Relaxed structures from a DFT study of B on Mg's site next to Sc on Mg's site in MgO (Fm-3m)

They can include metastable forms and reference structures, such as a clean host or a free molecule. Learned potentials proposed many of the starting structures, and made any amorphous part.

A periodic cell (BMg78O80Sc, charge +2), relaxed in HSE06:
160
Lattice="4.2019 8.4039 -8.4039 8.4039 8.4039 4.2019 8.4039 -8.4039 4.2019" pbc="T T T"
Mg 4.194 6.254 -6.377
Mg 6.344 8.406 -6.356
O 8.405 4.2 -6.29
O 6.277 6.327 -6.31
O 8.402 2.081 -4.197
Mg 10.395 2.209 -4.217
Mg 4.195 4.207 -4.21
O 6.292 4.208 -4.205
Mg 8.372 4.231 -4.206
O 10.526 4.205 -4.199
Mg 12.604 4.321 -4.199
O 4.189 6.344 -4.244
Mg 6.285 6.313 -4.221
O 8.394 6.308 -4.212
Mg 10.493 6.326 -4.206
O 6.253 8.411 -4.249
Mg 8.4 8.405 -4.213
O 10.504 8.405 -4.204
Mg 12.607 8.414 -4.199
O 8.394 10.501 -4.209
Mg 10.503 10.5 -4.204
O 10.493 12.585 -4.202
O 12.531 1.778 -4.128
B 12.072 0.536 -3.669
O 12.527 0.085 -2.427
Mg 6.299 0 -2.097
O 8.406 0.004 -2.124
O 2.067 2.092 -2.068
Mg 4.228 2.124 -2.099
O 6.302 2.102 -2.104
Mg 8.384 2.117 -2.089
O 10.513 2.096 -2.111
O 14.681 2.097 -2.107
O 4.188 4.206 -2.101
Mg 6.298 4.213 -2.102
O 8.403 4.2 -2.114
Mg 10.488 4.221 -2.093
O 12.603 4.205 -2.123
Mg 14.724 4.219 -2.096
O 16.808 4.207 -2.099
O 6.29 6.308 -2.115
Mg 8.392 6.302 -2.113
O 10.503 6.306 -2.108
Mg 12.605 6.325 -2.093
O 14.713 6.308 -2.095
Mg 16.827 6.31 -2.09
O 8.394 8.402 -2.122
Mg 10.504 8.406 -2.12
O 12.603 8.406 -2.098
Mg 14.7 8.407 -2.106
O 16.852 8.41 -2.056
Mg 8.4 10.508 -2.115
O 10.499 10.498 -2.103
Mg 12.603 10.501 -2.102
O 14.71 10.497 -2.091
Mg 10.502 12.593 -2.108
O 12.599 12.584 -2.088
Mg 14.7 12.597 -2.106
Mg 10.401 -0.019 -1.997
Mg 12.62 2.209 -1.995
Mg 8.385 8.391 -0.062
O 10.498 -4.203 0.008
Mg 6.309 -2.111 0.001
O 8.412 -2.102 0.001
Mg 10.508 -2.115 0.006
O 2.235 0.001 -0.008
Mg 4.259 -0.012 0.02
O 6.314 -0.002 -0.006
Mg 8.385 0 0.023
O 10.525 0.003 -0.001
Mg 2.153 2.076 0.041
O 4.216 2.112 0
Mg 6.309 2.111 0.005
O 8.408 2.093 -0.009
Mg 10.49 2.114 0.02
O 12.6 2.082 -0.002
Mg 14.718 2.1 0.005
Mg 4.21 4.206 0.007
O 6.302 4.209 -0.001
Mg 8.398 4.208 0.004
O 10.512 4.2 -0.003
Mg 12.605 4.224 0.025
O 14.705 4.206 -0.006
Mg 16.817 4.203 -0.002
Mg 6.307 6.3 -0.004
O 8.404 6.293 -0.016
Mg 10.493 6.283 -0.025
O 12.599 6.302 0.003
Mg 14.701 6.297 0
O 16.85 6.345 0.005
Mg 18.981 6.254 0.004
O 10.512 8.405 0.002
Mg 12.612 8.405 -0.016
O 14.686 8.404 0.002
Mg 16.699 8.404 -0.001
Mg 10.501 10.523 -0.033
O 12.59 10.505 0.014
Mg 14.685 10.518 -0.002
Mg 12.6 -0.001 0.109
O 19.233 8.489 0.077
O 8.412 8.404 1.965
Mg 6.299 -4.188 2.089
O 8.4 -4.242 2.145
Mg 10.497 -4.199 2.11
Mg 4.204 -2.101 2.093
O 6.313 -2.104 2.103
Mg 8.406 -2.088 2.098
O 10.503 -2.105 2.108
Mg 12.603 -2.107 2.113
O 4.217 0.003 2.106
Mg 6.31 0.002 2.11
O 8.411 0 2.1
Mg 10.498 0.002 2.124
O 12.601 -0.002 2.12
Mg 14.702 -0.001 2.099
Mg 4.222 2.106 2.109
O 6.307 2.098 2.098
Mg 8.403 2.099 2.102
O 10.51 2.094 2.102
Mg 12.604 2.108 2.121
O 14.701 2.098 2.091
Mg 6.309 4.194 2.102
O 8.406 4.185 2.084
Mg 10.497 4.188 2.112
O 12.606 4.199 2.1
Mg 14.712 4.197 2.1
O 16.809 4.207 2.094
O 6.31 6.328 2.124
Mg 8.375 6.294 2.144
O 10.502 6.304 2.103
Mg 12.629 6.28 2.112
O 14.713 6.305 2.095
Mg 16.805 6.288 2.095
O 18.914 6.328 2.094
O 12.6 8.405 2.091
Sc 10.445 8.392 2.16
O 10.463 -4.24 4.21
O 8.408 -2.077 4.204
Mg 10.517 -2.086 4.211
O 12.604 -2.104 4.213
O 10.517 0 4.216
Mg 12.614 -0.001 4.211
O 14.699 0.001 4.187
O 8.407 2.09 4.202
Mg 10.509 2.098 4.207
O 12.614 2.097 4.212
Mg 14.701 2.104 4.185
O 16.805 2.108 4.184
Mg 8.411 4.161 4.193
O 10.522 4.183 4.206
Mg 12.603 4.203 4.207
O 14.714 4.196 4.205
Mg 16.806 4.2 4.195
O 8.411 6.167 4.194
Mg 10.46 6.294 4.231
O 12.618 6.291 4.202
Mg 14.76 0.001 6.26
Mg 12.597 2.1 6.292
O 14.713 2.095 6.33
Mg 16.767 2.075 6.25

A periodic cell (BMg78O80Sc, charge +1, net moment 1 μB), relaxed in HSE06:
160
Lattice="4.2019 8.4039 -8.4039 8.4039 8.4039 4.2019 8.4039 -8.4039 4.2019" pbc="T T T"
Mg 4.19 6.284 -6.386
Mg 6.313 8.41 -6.367
O 8.403 4.201 -6.293
O 6.279 6.324 -6.312
O 8.4 2.094 -4.195
Mg 10.433 2.173 -4.184
Mg 4.195 4.208 -4.213
O 6.292 4.208 -4.206
Mg 8.38 4.221 -4.206
O 10.51 4.208 -4.196
Mg 12.595 4.264 -4.189
O 4.189 6.338 -4.242
Mg 6.283 6.313 -4.225
O 8.392 6.307 -4.212
Mg 10.496 6.315 -4.205
O 12.61 6.31 -4.198
O 6.258 8.41 -4.247
Mg 8.395 8.404 -4.218
O 10.508 8.401 -4.202
Mg 12.61 8.405 -4.199
O 8.394 10.5 -4.208
Mg 10.5 10.497 -4.204
O 10.488 12.579 -4.202
O 12.508 1.888 -4.104
B 12.21 0.41 -3.807
O 12.51 0.109 -2.341
Mg 6.309 0.001 -2.101
O 8.406 0.005 -2.112
O 2.068 2.091 -2.068
Mg 4.225 2.119 -2.095
O 6.301 2.104 -2.102
Mg 8.388 2.12 -2.086
O 10.479 2.13 -2.077
O 14.69 2.101 -2.104
O 4.188 4.206 -2.103
Mg 6.296 4.215 -2.103
O 8.393 4.208 -2.11
Mg 10.485 4.219 -2.088
O 12.601 4.21 -2.106
Mg 14.717 4.212 -2.094
O 16.808 4.208 -2.098
O 6.287 6.309 -2.118
Mg 8.389 6.299 -2.116
O 10.502 6.307 -2.106
Mg 12.607 6.315 -2.094
O 14.714 6.307 -2.095
Mg 16.828 6.312 -2.088
O 8.393 8.402 -2.128
Mg 10.507 8.403 -2.119
O 12.608 8.401 -2.098
Mg 14.71 8.404 -2.101
O 16.849 8.409 -2.063
Mg 8.399 10.511 -2.117
O 10.5 10.495 -2.103
Mg 12.605 10.497 -2.097
O 14.711 10.494 -2.092
Mg 10.506 12.598 -2.11
O 12.6 12.576 -2.083
Mg 14.698 12.598 -2.107
Mg 10.44 0.015 -2.037
Mg 12.587 2.174 -2.032
Mg 8.381 8.394 -0.08
O 10.499 -4.206 0.008
Mg 6.313 -2.115 0.001
O 8.411 -2.106 0.003
Mg 10.507 -2.108 -0.003
O 2.303 0.002 -0.006
Mg 4.278 -0.01 0.021
O 6.32 -0.003 -0.004
Mg 8.395 -0.001 0.014
O 10.511 0.004 0
Mg 2.122 2.072 0.047
O 4.221 2.119 0.001
Mg 6.309 2.114 0.007
O 8.399 2.097 0
Mg 10.487 2.118 0.016
O 12.598 2.096 0
Mg 14.71 2.102 -0.005
Mg 4.206 4.204 0.008
O 6.299 4.212 0
Mg 8.395 4.211 0.006
O 10.507 4.21 0.007
Mg 12.604 4.218 0.017
O 14.709 4.209 -0.003
Mg 16.819 4.206 -0.002
Mg 6.307 6.306 -0.003
O 8.401 6.29 -0.023
Mg 10.491 6.289 -0.02
O 12.602 6.303 0.006
Mg 14.71 6.302 0.001
O 16.848 6.341 0.005
Mg 18.991 6.286 0.009
O 10.519 8.404 -0.002
Mg 12.615 8.403 -0.01
O 14.702 8.405 0.002
Mg 16.753 8.412 0.007
Mg 10.497 10.518 -0.029
O 12.593 10.502 0.015
Mg 14.695 10.515 -0.001
Mg 12.591 0.008 0.054
O 19.148 8.512 0.094
O 8.409 8.406 1.897
Mg 6.298 -4.197 2.096
O 8.399 -4.239 2.138
Mg 10.495 -4.2 2.111
Mg 4.201 -2.099 2.091
O 6.313 -2.106 2.103
Mg 8.406 -2.099 2.102
O 10.503 -2.107 2.106
Mg 12.601 -2.102 2.104
O 4.223 0.001 2.112
Mg 6.313 -0.001 2.112
O 8.41 -0.005 2.102
Mg 10.501 -0.001 2.114
O 12.597 -0.001 2.103
Mg 14.692 0 2.087
Mg 4.215 2.103 2.105
O 6.306 2.096 2.101
Mg 8.402 2.096 2.1
O 10.507 2.094 2.102
Mg 12.603 2.106 2.111
O 14.7 2.099 2.088
Mg 6.308 4.197 2.108
O 8.403 4.179 2.081
Mg 10.495 4.189 2.114
O 12.606 4.202 2.099
Mg 14.712 4.198 2.099
O 16.809 4.207 2.094
O 6.31 6.327 2.122
O 10.498 6.307 2.109
Mg 12.629 6.284 2.113
O 14.716 6.305 2.097
Mg 16.815 6.295 2.095
O 18.913 6.321 2.096
O 12.606 8.405 2.086
Mg 8.371 6.302 2.155
Sc 10.424 8.395 2.181
O 10.471 -4.235 4.21
Mg 10.512 -2.096 4.21
O 12.603 -2.104 4.21
O 10.516 -0.004 4.213
Mg 12.616 -0.002 4.209
O 14.691 0.001 4.177
O 8.407 2.082 4.203
Mg 10.514 2.093 4.207
O 12.614 2.095 4.208
Mg 14.703 2.099 4.188
O 16.806 2.113 4.178
Mg 8.408 4.142 4.198
O 10.526 4.175 4.205
Mg 12.604 4.202 4.206
O 14.714 4.194 4.204
Mg 16.807 4.195 4.197
O 8.41 6.107 4.196
Mg 10.45 6.3 4.234
O 12.627 6.284 4.201
Mg 14.769 0.006 6.29
Mg 12.606 2.1 6.299
O 14.708 2.098 6.32
Mg 16.76 2.07 6.281

A periodic cell (BMg78O80Sc), relaxed in HSE06:
160
Lattice="4.2019 8.4039 -8.4039 8.4039 8.4039 4.2019 8.4039 -8.4039 4.2019" pbc="T T T"
Mg 4.216 6.363 -6.366
O 8.406 4.196 -6.296
O 6.307 6.286 -6.281
Mg 6.274 8.396 -6.312
O 8.466 8.404 -6.26
Mg 8.418 10.493 -6.293
O 8.404 2.08 -4.208
Mg 10.411 2.203 -4.185
Mg 4.191 4.204 -4.207
O 6.298 4.187 -4.198
Mg 8.38 4.221 -4.208
O 10.491 4.225 -4.203
Mg 12.591 4.24 -4.186
O 4.195 6.289 -4.191
Mg 6.288 6.302 -4.209
O 8.402 6.296 -4.207
Mg 10.502 6.311 -4.203
O 12.612 6.303 -4.196
O 6.312 8.407 -4.193
Mg 8.405 8.402 -4.214
O 10.524 8.402 -4.196
O 8.405 10.517 -4.208
Mg 10.509 10.503 -4.204
O 10.501 12.591 -4.209
O 12.439 2.111 -4.104
O 8.456 0.012 -2.152
O 8.4 8.403 -2.153
Mg 6.305 0.002 -2.102
Mg 10.594 0.031 -2.078
O 2.037 2.087 -2.057
Mg 4.199 2.077 -2.084
O 6.31 2.093 -2.102
Mg 8.404 2.101 -2.088
O 10.487 2.121 -2.075
O 14.697 2.111 -2.09
O 4.182 4.181 -2.094
Mg 6.293 4.193 -2.103
O 8.4 4.186 -2.119
Mg 10.501 4.217 -2.08
O 12.602 4.205 -2.092
Mg 14.706 4.207 -2.089
O 16.807 4.208 -2.097
O 6.29 6.289 -2.118
Mg 8.397 6.28 -2.127
O 10.506 6.303 -2.107
Mg 12.599 6.312 -2.086
O 14.712 6.31 -2.092
Mg 10.516 8.403 -2.118
O 12.609 8.402 -2.097
Mg 14.691 8.405 -2.102
O 16.844 8.413 -2.074
Mg 8.406 10.528 -2.134
O 10.505 10.506 -2.113
Mg 12.602 10.499 -2.094
O 14.71 10.493 -2.093
Mg 10.525 12.612 -2.115
O 12.606 12.582 -2.084
Mg 14.696 12.599 -2.096
O 12.622 0.035 -1.965
Mg 12.594 2.091 -2.008
Mg 8.391 8.382 -0.163
O 8.392 6.256 -0.062
O 19.382 8.607 -0.052
Mg 6.327 -2.113 -0.008
O 8.424 -2.099 -0.012
Mg 10.522 -2.097 -0.007
Mg 4.319 -0.019 0.026
O 6.351 -0.003 -0.005
Mg 8.427 0 -0.005
O 10.498 0.004 0.017
Mg 12.611 -0.005 0.031
O 4.227 2.119 0.012
Mg 6.315 2.11 0.005
O 8.404 2.096 -0.002
Mg 10.497 2.112 0.021
O 12.602 2.132 0.035
Mg 14.712 2.107 0.004
Mg 4.202 4.194 0.006
O 6.298 4.201 -0.004
Mg 8.401 4.2 -0.009
O 10.502 4.217 0.014
Mg 12.597 4.223 0.02
O 14.716 4.226 -0.001
Mg 16.828 4.22 -0.008
Mg 6.304 6.299 -0.025
Mg 10.479 6.328 0.008
O 12.591 6.311 0.016
Mg 14.695 6.309 0.005
Mg 19.028 6.297 -0.013
O 16.867 6.365 -0.01
O 10.489 8.411 -0.03
Mg 12.56 8.404 0.038
O 14.689 8.407 -0.001
Mg 16.709 8.416 -0.01
Mg 10.497 10.486 -0.024
O 12.587 10.5 0.018
Mg 14.682 10.51 0.003
O 2.416 -0.06 0.123
Mg 2.127 2.062 0.077
O 8.277 8.335 1.719
Mg 6.294 -4.184 2.084
O 8.396 -4.219 2.11
Mg 10.494 -4.206 2.111
Mg 4.208 -2.091 2.098
O 6.325 -2.105 2.1
Mg 8.412 -2.1 2.098
O 10.499 -2.112 2.11
Mg 12.598 -2.114 2.098
Mg 6.328 -0.002 2.118
O 8.415 -0.004 2.107
Mg 10.503 -0.001 2.103
O 12.589 -0.002 2.094
Mg 14.687 -0.002 2.069
O 6.314 2.098 2.102
Mg 8.406 2.098 2.099
O 10.502 2.102 2.108
Mg 12.599 2.115 2.101
O 14.704 2.119 2.082
Mg 6.302 4.19 2.1
O 8.397 4.177 2.078
Mg 10.493 4.206 2.115
O 12.6 4.224 2.104
Mg 14.71 4.222 2.09
O 16.822 4.23 2.077
O 6.292 6.31 2.103
Mg 8.347 6.27 2.108
O 10.46 6.323 2.138
Mg 12.592 6.333 2.126
O 14.729 6.319 2.089
Mg 16.843 6.324 2.077
O 18.933 6.341 2.068
O 12.622 8.411 2.117
Sc 10.155 8.424 2.428
B 8.18 -7.726 4.035
O 14.653 0.002 4.122
O 16.8 2.133 4.14
O 10.477 -4.232 4.214
Mg 10.507 -2.105 4.209
O 12.597 -2.109 4.204
Mg 8.411 -0.001 4.206
O 10.514 -0.004 4.211
Mg 12.601 -0.003 4.181
O 8.412 2.088 4.204
Mg 10.51 2.099 4.203
O 12.605 2.1 4.195
Mg 14.693 2.106 4.155
Mg 8.416 4.164 4.206
O 10.528 4.175 4.211
Mg 12.61 4.208 4.2
O 14.722 4.202 4.188
Mg 16.816 4.217 4.168
O 18.901 4.197 4.203
O 8.43 6.14 4.187
O 12.657 6.266 4.21
Mg 10.482 6.283 4.268
Mg 14.734 0.007 6.215
Mg 16.741 2.123 6.175
Mg 12.622 -2.097 6.306
Mg 12.603 2.106 6.284
O 14.699 2.12 6.278

A periodic cell (BMg78O80Sc, charge +2), relaxed in DD-r2SCAN (33.3% exact exchange):
160
Lattice="4.1658 8.3316 -8.3316 8.3316 8.3316 4.1658 8.3316 -8.3316 4.1658" pbc="T T T"
Mg 4.159 6.201 -6.32
O 6.225 6.27 -6.255
Mg 6.289 8.332 -6.299
O 8.333 4.163 -6.236
O 8.329 2.063 -4.161
Mg 10.307 2.188 -4.181
Mg 4.16 4.171 -4.173
O 6.238 4.171 -4.169
Mg 8.301 4.192 -4.17
O 10.435 4.167 -4.162
Mg 12.495 4.278 -4.162
O 4.153 6.288 -4.207
Mg 6.232 6.257 -4.184
O 8.322 6.252 -4.175
Mg 10.404 6.27 -4.169
O 6.201 8.338 -4.212
Mg 8.328 8.332 -4.177
O 10.414 8.332 -4.168
Mg 12.498 8.34 -4.164
O 8.322 10.411 -4.173
Mg 10.413 10.409 -4.168
O 10.404 12.477 -4.166
O 12.424 1.765 -4.094
B 11.972 0.525 -3.643
O 12.42 0.083 -2.401
Mg 6.246 -0.001 -2.079
O 8.334 0.003 -2.105
O 2.05 2.078 -2.051
Mg 4.192 2.107 -2.081
O 6.248 2.083 -2.086
Mg 8.312 2.098 -2.071
O 10.423 2.076 -2.094
O 14.554 2.079 -2.088
O 4.153 4.17 -2.083
Mg 6.244 4.176 -2.084
O 8.331 4.163 -2.095
Mg 10.398 4.183 -2.075
O 12.494 4.168 -2.104
Mg 14.597 4.182 -2.078
O 16.662 4.169 -2.081
Mg 8.32 6.247 -2.095
O 10.413 6.25 -2.09
O 6.236 6.253 -2.097
Mg 12.497 6.269 -2.076
O 14.586 6.253 -2.077
O 8.322 8.329 -2.104
Mg 10.413 8.333 -2.102
O 12.495 8.332 -2.08
Mg 14.574 8.334 -2.088
Mg 8.328 10.417 -2.097
O 10.409 10.408 -2.085
Mg 12.495 10.411 -2.085
O 14.583 10.406 -2.074
Mg 10.412 12.485 -2.09
O 12.491 12.476 -2.072
Mg 14.574 12.488 -2.087
Mg 10.312 -0.02 -1.981
Mg 12.512 2.187 -1.979
O 16.706 8.337 -2.039
Mg 8.311 8.318 -0.062
O 10.408 -4.167 0.007
Mg 6.255 -2.093 0.001
O 8.339 -2.084 0.001
Mg 10.417 -2.097 0.006
O 2.212 0.001 -0.002
Mg 4.223 -0.012 0.022
O 6.26 -0.003 -0.006
Mg 8.313 -0.001 0.023
O 10.433 0.002 -0.001
Mg 2.133 2.059 0.041
O 4.179 2.092 0
Mg 6.255 2.092 0.005
O 8.336 2.075 -0.009
Mg 10.4 2.095 0.02
O 12.492 2.064 -0.002
Mg 14.591 2.082 0.005
Mg 4.173 4.169 0.007
O 6.248 4.172 -0.002
Mg 8.326 4.17 0.004
O 10.422 4.162 -0.004
Mg 12.497 4.186 0.024
O 14.578 4.169 -0.006
Mg 16.672 4.166 -0.002
Mg 6.252 6.245 -0.004
O 8.331 6.239 -0.015
Mg 10.403 6.226 -0.026
O 12.491 6.247 0.003
Mg 14.576 6.243 0
Mg 18.816 6.201 0.003
O 16.704 6.289 0.005
O 10.421 8.332 -0.001
Mg 12.506 8.332 -0.018
O 14.562 8.331 0.002
Mg 16.561 8.331 -0.001
Mg 10.411 10.433 -0.034
O 12.482 10.413 0.013
Mg 14.56 10.426 -0.002
Mg 12.492 -0.001 0.103
O 19.062 8.414 0.076
O 8.333 8.332 1.951
Mg 6.244 -4.153 2.071
O 8.327 -4.205 2.125
Mg 10.407 -4.163 2.091
Mg 4.167 -2.084 2.076
O 6.258 -2.086 2.084
Mg 8.333 -2.072 2.08
O 10.413 -2.088 2.089
Mg 12.495 -2.089 2.094
O 4.18 0.002 2.088
Mg 6.256 0.002 2.092
O 8.338 -0.001 2.082
Mg 10.408 0.001 2.105
O 12.492 -0.003 2.1
Mg 14.575 -0.002 2.079
Mg 4.185 2.087 2.091
O 6.252 2.079 2.08
Mg 8.33 2.081 2.084
O 10.419 2.076 2.083
Mg 12.495 2.089 2.102
O 14.575 2.079 2.073
O 8.333 4.149 2.067
Mg 6.254 4.158 2.084
Mg 10.407 4.151 2.094
O 12.498 4.162 2.082
Mg 14.585 4.16 2.082
O 16.664 4.17 2.076
Mg 8.302 6.239 2.123
O 10.412 6.245 2.084
Mg 12.521 6.223 2.093
O 14.586 6.25 2.078
Mg 16.661 6.233 2.078
O 6.254 6.271 2.104
O 18.751 6.273 2.076
Sc 10.357 8.319 2.139
O 12.494 8.332 2.074
Mg 14.574 2.085 4.149
O 16.661 2.089 4.149
O 10.374 -4.203 4.174
O 8.336 -2.062 4.168
Mg 10.425 -2.07 4.174
O 12.495 -2.087 4.176
O 10.426 -0.001 4.179
Mg 12.505 -0.002 4.174
O 14.572 0.001 4.15
O 8.335 2.071 4.166
Mg 10.418 2.079 4.17
O 12.505 2.078 4.175
Mg 8.339 4.126 4.157
O 10.43 4.148 4.17
Mg 12.494 4.166 4.171
O 14.587 4.16 4.169
Mg 16.662 4.163 4.159
O 8.338 6.12 4.158
Mg 10.372 6.238 4.195
O 12.508 6.237 4.165
Mg 14.63 0 6.206
Mg 12.488 2.082 6.238
Mg 16.622 2.058 6.197
Mg 12.516 -2.077 6.259
O 14.585 2.077 6.275

A periodic cell (BMg78O80Sc, charge +1, net moment 1 μB), relaxed in DD-r2SCAN (33.3% exact exchange):
160
Lattice="4.1658 8.3316 -8.3316 8.3316 8.3316 4.1658 8.3316 -8.3316 4.1658" pbc="T T T"
Mg 4.155 6.232 -6.329
O 6.227 6.269 -6.256
Mg 6.259 8.338 -6.308
O 8.33 4.165 -6.239
O 8.328 2.077 -4.159
Mg 4.16 4.172 -4.176
O 6.238 4.171 -4.169
Mg 8.309 4.184 -4.169
O 10.419 4.172 -4.16
Mg 12.486 4.22 -4.153
O 4.153 6.283 -4.205
Mg 6.23 6.258 -4.187
O 8.321 6.252 -4.175
Mg 10.406 6.26 -4.168
O 12.501 6.254 -4.161
O 6.206 8.338 -4.209
Mg 8.324 8.332 -4.181
O 10.418 8.329 -4.165
Mg 12.502 8.332 -4.162
O 8.322 10.411 -4.171
Mg 10.41 10.407 -4.167
O 10.399 12.472 -4.165
O 12.4 1.884 -4.069
Mg 10.344 2.155 -4.149
B 12.107 0.403 -3.777
O 12.402 0.107 -2.309
Mg 6.256 0.001 -2.083
O 8.334 0.006 -2.092
O 2.051 2.078 -2.051
Mg 4.19 2.103 -2.077
O 6.248 2.086 -2.083
Mg 8.316 2.102 -2.068
O 10.391 2.11 -2.06
O 14.563 2.084 -2.084
O 4.153 4.17 -2.085
Mg 6.243 4.178 -2.084
O 8.322 4.171 -2.09
Mg 10.395 4.183 -2.07
O 12.493 4.174 -2.087
Mg 14.59 4.176 -2.076
O 16.663 4.172 -2.08
Mg 8.317 6.246 -2.097
O 6.234 6.255 -2.099
O 10.412 6.252 -2.087
Mg 12.499 6.26 -2.076
O 14.588 6.252 -2.076
Mg 16.683 6.257 -2.071
O 8.321 8.331 -2.11
Mg 10.417 8.331 -2.101
O 12.501 8.329 -2.08
Mg 14.585 8.332 -2.082
Mg 8.327 10.421 -2.099
O 10.41 10.406 -2.085
Mg 12.497 10.408 -2.08
O 14.584 10.405 -2.074
Mg 10.416 12.491 -2.092
O 12.492 12.47 -2.066
Mg 14.572 12.49 -2.088
Mg 10.351 0.015 -2.019
Mg 12.48 2.155 -2.014
O 16.702 8.337 -2.047
Mg 8.307 8.322 -0.079
O 10.409 -4.168 0.007
Mg 6.259 -2.096 0.002
O 8.338 -2.088 0.003
Mg 10.416 -2.09 -0.002
O 2.28 0.003 0.001
Mg 4.241 -0.009 0.023
O 6.266 -0.003 -0.003
Mg 8.324 -0.001 0.014
O 10.421 0.005 0
Mg 12.483 0.008 0.047
Mg 2.103 2.056 0.048
O 4.184 2.1 0.001
Mg 6.255 2.095 0.007
O 8.327 2.08 0
Mg 10.397 2.099 0.017
O 12.49 2.079 0
Mg 14.584 2.084 -0.003
Mg 4.169 4.169 0.007
O 6.245 4.176 0
Mg 8.323 4.175 0.006
O 10.417 4.173 0.007
Mg 12.496 4.181 0.017
O 14.582 4.173 -0.002
Mg 16.675 4.171 -0.002
O 8.329 6.237 -0.021
Mg 10.401 6.233 -0.021
O 12.494 6.25 0.006
Mg 14.585 6.249 0.001
Mg 18.826 6.233 0.008
Mg 6.251 6.252 -0.003
O 16.702 6.285 0.005
O 10.428 8.332 -0.004
Mg 12.509 8.331 -0.012
O 14.578 8.333 0.003
Mg 16.617 8.34 0.007
Mg 10.407 10.43 -0.029
O 12.486 10.412 0.014
Mg 14.57 10.424 0
O 18.971 8.439 0.094
O 8.33 8.334 1.884
Mg 6.243 -4.16 2.079
O 8.326 -4.2 2.118
Mg 10.405 -4.163 2.092
Mg 4.165 -2.081 2.075
O 6.258 -2.088 2.085
Mg 8.333 -2.082 2.085
O 10.412 -2.089 2.088
Mg 12.492 -2.083 2.085
O 4.187 0.001 2.095
Mg 6.259 -0.001 2.094
O 8.338 -0.005 2.085
Mg 10.411 -0.001 2.095
O 12.488 -0.001 2.084
Mg 14.565 0.001 2.068
Mg 4.178 2.085 2.088
O 6.251 2.078 2.083
Mg 8.329 2.078 2.083
O 10.416 2.076 2.085
Mg 12.494 2.087 2.093
O 14.574 2.082 2.071
O 8.331 4.143 2.065
Mg 6.254 4.162 2.089
Mg 10.405 4.153 2.096
O 12.498 4.165 2.082
Mg 14.586 4.162 2.082
O 16.665 4.171 2.077
Mg 8.298 6.246 2.134
O 10.408 6.248 2.091
Mg 12.522 6.228 2.095
Mg 16.67 6.242 2.078
O 6.254 6.271 2.102
O 14.59 6.251 2.079
O 18.75 6.267 2.079
O 12.5 8.333 2.069
Sc 10.337 8.323 2.16
O 14.564 0.001 4.141
O 16.661 2.095 4.143
O 10.382 -4.197 4.175
Mg 10.421 -2.078 4.174
O 12.494 -2.086 4.173
O 10.426 -0.004 4.176
Mg 12.507 -0.002 4.172
O 8.335 2.064 4.168
Mg 10.422 2.075 4.171
O 12.504 2.077 4.171
Mg 14.576 2.081 4.153
Mg 8.335 4.109 4.162
O 10.435 4.14 4.17
Mg 12.495 4.165 4.17
O 14.587 4.159 4.168
Mg 16.662 4.16 4.162
O 8.337 6.06 4.16
Mg 10.363 6.245 4.199
O 12.517 6.232 4.165
Mg 14.639 0.006 6.236
Mg 12.497 2.082 6.245
Mg 16.615 2.054 6.228
O 14.58 2.081 6.267
